| compound | symmetry | theory | average volume per atom [Å3/atom] |
|---|---|---|---|
| Ta2CrFe | P42/mmc, tetragonal | r2SCAN | 14.5 |